film of CrO2(110) (P4_2/mnm) on LiTl(110) (Pm-3m)
functional: r2SCAN+rVV10
work of separation (WoS): 2.72 J/m^2
shortest distance across the interface: 1.83 angstrom
work function of CrO2 minus that of LiTl: 2.61 eV

film of Sb2Se3(100) (Pnma) on KI(110) (Fm-3m)
functional: r2SCAN+rVV10
work of separation (WoS): 0.187 J/m^2
shortest distance across the interface: 3.37 angstrom
interface dipole (ID): 0.281 eV

Im-3m Na(110) on Pnma LaRhO3(110)
functional: r2SCAN+rVV10
remark: this method failed a lab check: work of separation
work of separation (WoS): 1.88 J/m^2

film of Pt2Si(101) (I4/mmm) on HfS2(0001) (P-3m1)
functional: r2SCAN+rVV10
remark: this method failed a lab check: work of separation
work of separation (WoS): 0.592 J/m^2

P63/mmc C(0001) on P6/mmm CoSn(0001)
functional: r2SCAN+rVV10
work of separation (WoS): 0.484 J/m^2
shortest distance across the interface: 2.05 angstrom
work function of C minus that of CoSn: -0.221 eV

film of SrCaSn(001) (Pnma) on Bi2GeO5(110) (Cmc2_1)
functional: r2SCAN+rVV10
work of separation (WoS): 1.74 J/m^2
shortest distance across the interface: 2.41 angstrom
interface dipole (ID): 0.288 eV

film of NdAlO3(11-20) (R-3c) on BaNb2O6(010) (C222_1)
functional: r2SCAN+rVV10
work of separation (WoS): 1.76 J/m^2
shortest distance across the interface: 1.81 angstrom
interface dipole (ID): 0.293 eV

film of TiNb3O6(11-20) (R-3) on LaNbO4(110) (C2/c), lattice match 2
functional: r2SCAN+rVV10
work of separation (WoS): 0.723 J/m^2
shortest distance across the interface: 2.03 angstrom
interface dipole (ID): 0.888 eV

film of MoO2(10-1) (P2_1/c) on Pt(111) (Fm-3m)
functional: r2SCAN+rVV10
work of separation (WoS): 2.03 J/m^2
shortest distance across the interface: 2.01 angstrom
work function of MoO2 minus that of Pt: -1.04 eV

film of La2Si2O7(011) (P2_1/c) on CaTiO3(100) (Pnma), lattice match 2
functional: r2SCAN+rVV10
work of separation (WoS): 0.950 J/m^2
shortest distance across the interface: 2.00 angstrom
interface dipole (ID): -1.87 eV

film of Zr2Ni(211) (I4/mcm) on TlBiS2(0001) (R-3m)
functional: r2SCAN+rVV10
remark: this method failed a lab check: work of separation
work of separation (WoS): 2.56 J/m^2

film of CaSO4(100) (Cmcm) on KPrO2(0001) (R-3m)
functional: r2SCAN+rVV10
work of separation (WoS): 0.304 J/m^2
shortest distance across the interface: 2.88 angstrom
interface dipole (ID): 0.167 eV

film of TaO2(110) (P4_2/mnm) on HoS(100) (Fm-3m)
functional: r2SCAN+rVV10
work of separation (WoS): 2.10 J/m^2
shortest distance across the interface: 2.17 angstrom
work function of TaO2 minus that of HoS: 2.29 eV

film of YGe(111) (Cmcm) on MgTa2O6(101) (P4_2/mnm)
functional: r2SCAN+rVV10
remark: this method failed a lab check: work of separation
work of separation (WoS): 1.32 J/m^2

Cmcm ZrSi2(010) on I4/mmm Ba4As2O(001)
functional: r2SCAN+rVV10
remark: this method failed a lab check: work of separation
work of separation (WoS): 1.23 J/m^2

bilayer TiTeSe4
functional: r2SCAN+rVV10
remark: this method failed a lab check: work of separation
reversible work of separation per unit interface area: 0.292 J/m^2

film of CaMg2As2(0001) (P-3m1) on Rb2CaH4(001) (I4/mmm)
functional: r2SCAN+rVV10
work of separation (WoS): 0.442 J/m^2
shortest distance across the interface: 2.05 angstrom
interface dipole (ID): 1.91 eV

film of ZnSe(110) (F-43m) on Mg3NF3(100) (Pm-3m)
functional: r2SCAN+rVV10
work of separation (WoS): 0.451 J/m^2
shortest distance across the interface: 2.12 angstrom
interface dipole (ID): 1.64 eV

film of NiGe(001) (Pnma) on KNdS2(10-14) (R-3m)
functional: r2SCAN+rVV10
remark: this method failed a lab check: work of separation
work of separation (WoS): 0.765 J/m^2

film of Ta2Ni(110) (I4/mcm) on As2Se3(010) (P2_1/c)
functional: r2SCAN+rVV10
remark: this method failed a lab check: work of separation
work of separation (WoS): 3.37 J/m^2

film of Ga2Se3(010) (Cc) on YNiSb(110) (F-43m)
functional: r2SCAN+rVV10
work of separation (WoS): 1.35 J/m^2
shortest distance across the interface: 2.21 angstrom
interface dipole (ID): 0.902 eV

film of MgGeAs2(001) (I-42d) on TiNiSn(100) (F-43m)
functional: r2SCAN+rVV10
work of separation (WoS): 2.38 J/m^2
shortest distance across the interface: 2.23 angstrom
interface dipole (ID): 0.908 eV

film of InSe(0001) (P-6m2) on CaCrO4(100) (I4_1/amd)
functional: r2SCAN+rVV10
work of separation (WoS): 0.268 J/m^2
shortest distance across the interface: 3.03 angstrom
interface dipole (ID): -0.0318 eV

film of GeTe(111) (Fm-3m) on As2Te3(001) (C2/m)
functional: r2SCAN+rVV10
work of separation (WoS): 0.491 J/m^2
shortest distance across the interface: 2.80 angstrom
interface dipole (ID): 0.394 eV

film of InAs(110) (F-43m) on BeO(11-20) (P6_3mc)
functional: r2SCAN+rVV10
work of separation (WoS): 0.222 J/m^2
shortest distance across the interface: 2.78 angstrom
interface dipole (ID): -0.0397 eV

stack of two LaBr2 monolayers
functional: r2SCAN+rVV10
reversible work of separation per unit interface area: 0.193 J/m^2
k_s: 10.6 GPa/nm
interlayer gap measured between outermost atom centers: 3.09 angstrom

P63/mmc BN(0001) on R-3 MgTiO3(0001)
functional: r2SCAN+rVV10
work of separation (WoS): 0.520 J/m^2
shortest distance across the interface: 2.49 angstrom
interface dipole (ID): -0.533 eV

P42/mnm CrO2(110) on Fm-3m CaSe(100), fit 2
functional: r2SCAN+rVV10
remark: this method failed a lab check: work of separation
work of separation (WoS): 0.793 J/m^2

Ta(110)/Ti-ended 211 MAX-structured Ti2SC(0001) stack
functional: r2SCAN+rVV10
interfacial cleavage energy: 4.42 J/m^2
work of adhesion W_ad (at most 2γ_metal): 4.42 J/m^2
contact angle (CA): 57.0 °
equilibrium interface separation d_eq: 2.52 angstrom

film of In(101) (I4/mmm) on MnGa(001) (P4/mmm)
functional: r2SCAN+rVV10
work of separation (WoS): 2.38 J/m^2
shortest distance across the interface: 2.75 angstrom

film of MgF2(110) (P4_2/mnm) on GaSb(110) (F-43m)
functional: r2SCAN+rVV10
work of separation (WoS): 0.222 J/m^2
shortest distance across the interface: 2.28 angstrom
interface dipole (ID): 0.0479 eV

film of ErMg(110) (Pm-3m) on CuAlTe2(110) (I-42d)
functional: r2SCAN+rVV10
remark: this method failed a lab check: work of separation
work of separation (WoS): 1.55 J/m^2